DFT results

ordered crystalline InGaZnO4, Ar interstitial migration, neutral charge state / DFT-HSE06 / E_m along [0 1 0] 0.56 eV
rutile SnO2, vacancy-mediated Cl diffusion on the O sublattice, 3+ charge state / DFT-HSE06 (remark: this method missed its lab check) / three-dimensional diffusion barrier 1.86 eV
hexagonal La2O3, vacancy-mediated Ca diffusion on the La sublattice, 4- charge state / DFT-HSE06 (remark: The guest and the vacancy have formal charges of one sign, so they may repel, and be kept together only by the definition) / migration barrier in the (0 0 1) plane 1.49 eV / highest saddle-point energy for solute jumps 1.46 eV
tetragonal Fe2B in I4/mcm, Fe migration by the vacancy mechanism, path: the easiest / r²SCAN on a learned potential's paths / migration energy ΔE_m 1.25 eV
monoclinic ZrO2, Fe interstitial migration, neutral charge state, unpaired electrons: 2 / DFT-HSE06 / migration barrier in the (1 0 0) plane 2.26 eV
4H-SiC, La interstitial migration, 3+ charge state / DFT-r2SCAN (remark: this method missed its lab check) / migration barrier in the (0 0 1) plane 2.70 eV
β-Si3N4, In interstitial migration, 1+ charge state / RPA+ on r²SCAN's orbitals (remark: this method missed its lab check) / E_m along [0 0 1] 0.04 eV
rutile (TiO2), Va_O migration, ion charge: -2, path: the easiest / r²SCAN on a learned potential's paths / migration energy ΔE_m 1.08 eV
diamond-cubic Ge, H interstitial migration, 1+ charge state / CCSD(T) embedded in RPA+ (remark: The program warned of gap_may_close) / three-dimensional diffusion barrier 0.59 eV
zincblende GaAs, Li interstitial migration, 1+ charge state / DFT-r2SCAN / three-dimensional migration energy 0.52 eV
Fe3PdN in Pm-3m, N migration by the interstitial mechanism, path: the easiest / r²SCAN on a learned potential's paths / migration energy ΔE_m 1.33 eV
D019 Ti3Al, Va_Ti migration, path: the easiest / r²SCAN on a learned potential's paths / migration energy ΔE_m 1.24 eV
bixbyite In2O3, Sb interstitial migration, 5+ charge state / RPA+ on r²SCAN's orbitals (remark: In r2SCAN a form with the displaced host atom further from the guest, or the host further rearranged, lies up to 1.4 eV below the lowest compact form; this method missed its lab check) / three-dimensional diffusion barrier 1.75 eV
wurtzite AlN, P interstitial migration, 1- charge state / DFT-HSE06 / three-dimensional migration energy 1.44 eV
zincblende AlAs, W interstitial migration, neutral charge state / DFT-r2SCAN (remark: At the highest saddle the closed shell isn't the lowest electronic state; If the spin changes on the way, to 2 unpaired electrons, the barrier in r2SCAN could be as low as 2.65 eV) / three-dimensional diffusion barrier 2.93 eV
ordered ferroelectric Hf0.5Zr0.5O2, Ag interstitial migration, 1+ charge state / RPA+ on r²SCAN's orbitals (remark: this method missed its lab check) / E_m along [1 0 0] 1.27 eV